DFT results

* bare cubic TaN(100), distorted, surface Ta atom (bonded to 5 N, and to N of the adsorbate; 0.6 Å below the adsorbate-free surface's top heavy atom) beside intact adsorbed SiMe3(NHSiMe3), coverage 0.65 per nm²: r²SCAN ΔSCF on r²SCAN+rVV10 geometries (remark: its lab check passed, but had no case like this; the thin slab distorts; the surface is metastable, as it has a lower form; the slab is probably too thin, so it may be 0.4 eV off; its calibration, in a metal, may not carry over; at best metastable, as a reacted form is lower) Ta 4f7/2 binding energy (referenced to the Fermi level, calibrated to one measured line) 24.05 eV